{"formula": "tetragonal Al1 Co2 Hf2 In1 Ir2", "sg": "No. 115", "case": "nickel on the cobalt site (Ni_Co), 1 in 8", "xc": "DFT-PBEsol", "electronic density of states near the Fermi level (within about 0.4 eV) [states/eV per atom]": 0.502, "spin polarization around the Fermi energy [%]": 17.12, "total spin moment ms of the cell [μB]": 6.016, "largest on-site spin moment [μB]": 0.993}
{"formula": "tetragonal Al1 Co1 Nb1", "sg": "No. 107", "case": "hafnium on the niobium site (Hf_Nb), 1 in 9", "xc": "hybrid DFT (HSE06)", "electronic density of states near the Fermi level (within about 0.4 eV) [states/eV per atom]": 0.333, "spin polarization around the Fermi energy [%]": -8.23, "total spin moment ms of the cell [μB]": 15.28, "largest on-site spin moment [μB]": 1.810}